Simulation summary

amorphous ternary oxide containing gallium and zinc in a mole ratio of 1 to 1, Ga atom (bonded to 4 O; 3.51 Å from the defect) at an O vacancy (charge +2; the missing O was bonded to 2 Ga and 1 Zn; nearest metals Ga at 2.0 Å, Ga at 2.4 Å, Zn at 2.7 Å, Ga at 3.5 Å and Ga at 3.7 Å); r2SCAN (remark: such values missed their lab check; a learned potential made the glass; the sign means little, as η is near 1); ⁷¹Ga NMR quadrupolar coupling parameter C_Q -10.2 MHz; quadrupole asymmetry parameter η 0.98
amorphous InGaZnO<sub>4</sub> (a-InGaZnO<sub>4</sub>), Ga atom (bonded to 4 O; 3.53 Å from the defect) at an O vacancy holding one H (charge -1; as H on metal; the missing O was bonded to 3 In; nearest metals In at 1.7 Å, In at 1.8 Å, In at 2.2 Å, Zn at 3.1 Å and In at 3.2 Å); LAK on r2SCAN geometries (remark: such values missed their lab check; a learned potential made the glass; it may ionize in a larger cell; metals trap two of the electrons, and in HSE06 such forms are almost never as stable as charge +1); ⁷¹Ga NMR quadrupolar coupling parameter C_Q 14.1 MHz
amorphous Ga-Zn oxide (Ga:Zn = 1:2), Ga atom (bonded to 4 O; 3.32 Å from the defect) at an O vacancy holding one H (charge +1; as H on metal; the missing O was bonded to 1 Ga and 2 Zn; nearest metals Ga at 1.7 Å, Zn at 1.9 Å, Zn at 3.3 Å, Zn at 3.3 Å and Ga at 3.3 Å); LAK on r2SCAN geometries (remark: such values missed their lab check; a learned potential made the glass); ⁷¹Ga NMR quadrupolar coupling parameter C_Q -20.5 MHz
amorphous ternary oxide containing gallium and zinc in a mole ratio of 5 to 1, Ga atom (bonded to 4 O; 3.59 Å from the defect) at an O vacancy (charge 0; the missing O was bonded to 2 Ga and 1 Zn; nearest metals Ga at 1.4 Å, Ga at 1.6 Å, Zn at 2.3 Å, Ga at 2.8 Å and Ga at 3.2 Å); r2SCAN (remark: such values missed their lab check; a learned potential made the glass); ⁷¹Ga NMR quadrupolar coupling parameter C_Q -7.9 MHz; quadrupole asymmetry parameter η 0.19
amorphous Ga<sub>2</sub>O<sub>3</sub> (a-Ga<sub>2</sub>O<sub>3</sub>), Ga atom (neighbours O at 1.85, 1.85 and 1.95 Å; H at 1.59 Å; nearest metal Ga at 3.09 Å; 1.59 Å from the defect) at an O vacancy holding two H (charge 0; as two H on metals; the missing O was bonded to 3 Ga; nearest metals Ga at 1.9 Å, Ga at 2.2 Å, Ga at 2.6 Å, Ga at 2.7 Å and Ga at 2.9 Å); r2SCAN (remark: such values missed their lab check; a learned potential made the glass); ⁷¹Ga NMR quadrupolar coupling parameter C_Q -26.8 MHz; quadrupole asymmetry parameter η 0.77
In-Ga-Zn oxide (amorphous, 1:2:1 metal atomic ratio), Ga atom (bonded to 4 O; 3.88 Å from the defect) at interstitial H (charge -1; as H on metal; nearest metals In at 1.7 Å, Ga at 2.5 Å, Ga at 3.1 Å, Ga at 3.1 Å and In at 3.2 Å); HSE06 on r2SCAN geometries (remark: such values missed their lab check; a learned potential made the glass; usually not the lowest form at this charge); ⁷¹Ga NMR quadrupolar coupling parameter C_Q 10.5 MHz
In-Ga-Zn oxide (amorphous, 1:4:1 metal atomic ratio), Ga atom (bonded to 5 O; to 4 O without the defect; 1.63 Å from the defect) at an O vacancy (charge +2; the missing O was bonded to 2 Ga and 1 Zn; nearest metals Ga at 1.6 Å, Ga at 2.4 Å, Zn at 2.7 Å, Ga at 3.0 Å and Ga at 3.5 Å); LAK on r2SCAN geometries (remark: such values missed their lab check; a learned potential made the glass; includes a lasting rearrangement of the glass); ⁷¹Ga NMR quadrupolar coupling parameter C_Q 9.5 MHz
amorphous In-Ga-Zn oxide (In:Ga:Zn = 1:3:6), Ga atom (bonded to 4 O; 3.09 Å from the defect) at interstitial H (charge +1; as a hydroxyl; nearest metals Zn at 2.3 Å, Ga at 2.5 Å, Ga at 2.6 Å, Zn at 2.7 Å and Ga at 3.1 Å); LAK on r2SCAN geometries (remark: such values missed their lab check; a learned potential made the glass); ⁷¹Ga NMR quadrupolar coupling parameter C_Q 15.9 MHz
In-Ga-Zn oxide (amorphous, 1:3:2 metal atomic ratio), Ga atom (bonded to 5 O; 3.28 Å from the defect) at an O vacancy with one H 2.6 Å away (charge -1; as H on metal; the missing O was bonded to 1 Ga and 3 Zn; the metals nearest to the vacant site are Ga at 1.5 Å, Zn at 1.7 Å, Zn at 1.8 Å, Zn at 3.0 Å and Ga at 3.3 Å); HSE06 on r2SCAN geometries (remark: such values missed their lab check; a learned potential made the glass; metals trap two of the electrons, and in HSE06 such forms are almost never as stable as charge +1); ⁷¹Ga NMR quadrupolar coupling parameter C_Q -11.0 MHz
amorphous ternary oxide containing indium and gallium in a mole ratio of 1 to 5, Ga atom (bonded to 4 O; 3.19 Å from the defect) at an O vacancy holding two H (charge 0; as two H on metals; the missing O was bonded to 3 Ga; nearest metals Ga at 1.9 Å, Ga at 2.0 Å, Ga at 2.1 Å, Ga at 3.7 Å and Ga at 3.9 Å); r2SCAN (remark: such values missed their lab check; a learned potential made the glass); ⁷¹Ga NMR quadrupolar coupling parameter C_Q 9.5 MHz; quadrupole asymmetry parameter η 0.74
amorphous ternary oxide containing indium and gallium in a mole ratio of 1 to 2, Ga atom (bonded to 4 O; 3.22 Å from the defect) at an O vacancy holding one H (charge +1; as H on metal; the missing O was bonded to 1 In and 2 Ga; nearest metals Ga at 1.7 Å, In at 2.0 Å, Ga at 2.6 Å, Ga at 3.3 Å and In at 3.4 Å); r2SCAN (remark: such values missed their lab check; a learned potential made the glass); ⁷¹Ga NMR quadrupolar coupling parameter C_Q 11.3 MHz; quadrupole asymmetry parameter η 0.72
In-Ga-Zn oxide (amorphous, 1:1:2 metal atomic ratio), Ga atom (bonded to 4 O; 3.25 Å from the defect) at an O vacancy holding two H (charge 0; as two H on metals; the missing O was bonded to 2 In and 2 Zn; nearest metals Zn at 1.8 Å, In at 2.2 Å, In at 2.4 Å, Zn at 2.6 Å and Ga at 3.3 Å); r2SCAN (remark: such values missed their lab check; a learned potential made the glass); ⁷¹Ga NMR quadrupolar coupling parameter C_Q 15.1 MHz; quadrupole asymmetry parameter η 0.48
amorphous ternary oxide containing gallium and zinc in a mole ratio of 2 to 1, Ga atom (bonded to 4 O; 3.74 Å from the defect) at an O vacancy (charge 0; the missing O was bonded to 2 Ga and 1 Zn; nearest metals Ga at 1.5 Å, Ga at 1.6 Å, Zn at 3.3 Å, Ga at 3.3 Å and Ga at 3.5 Å); HSE06 on r2SCAN geometries (remark: such values missed their lab check; a learned potential made the glass); ⁷¹Ga NMR quadrupolar coupling parameter C_Q -13.0 MHz
In-Ga-Zn oxide (amorphous, 4:2:3 metal atomic ratio), Ga atom (bonded to 4 O; 3.04 Å from the defect) at an O vacancy with one H 2.2 Å away (charge -1; as H on metal; the missing O was bonded to 1 In, 1 Ga and 2 Zn; the metals nearest to the vacant site are Zn at 1.4 Å, Ga at 1.5 Å, Zn at 2.0 Å, In at 2.4 Å and Zn at 3.4 Å); HSE06 on r2SCAN geometries (remark: such values missed their lab check; a learned potential made the glass; it may ionize in a larger cell; metals trap two of the electrons, and in HSE06 such forms are almost never as stable as charge +1); ⁷¹Ga NMR quadrupolar coupling parameter C_Q -17.2 MHz
In-Ga-Zn oxide (amorphous, 2:1:2 metal atomic ratio), Ga atom (bonded to 4 O; to 5 O without the defect; 3.29 Å from the defect) at interstitial H (charge -1; as a hydroxyl; nearest metals Zn at 2.3 Å, Zn at 2.4 Å, In at 2.4 Å, Zn at 2.5 Å and Ga at 3.3 Å); HSE06 on r2SCAN geometries (remark: such values missed their lab check; a learned potential made the glass; it may ionize in a larger cell; metals trap two of the electrons, and in HSE06 such forms are almost never as stable as charge +1); ⁷¹Ga NMR quadrupolar coupling parameter C_Q 12.6 MHz
amorphous In-Ga oxide (In:Ga = 1:1), Ga atom (bonded to 5 O; 3.82 Å from the defect) at an O vacancy holding one H (charge -1; as H on metal; the missing O was bonded to 1 In and 2 Ga; nearest metals Ga at 1.6 Å, Ga at 1.6 Å, In at 2.3 Å, In at 3.4 Å and Ga at 3.6 Å); LAK on r2SCAN geometries (remark: such values missed their lab check; a learned potential made the glass; metals trap two of the electrons, and in HSE06 such forms are almost never as stable as charge +1); ⁷¹Ga NMR quadrupolar coupling parameter C_Q 14.0 MHz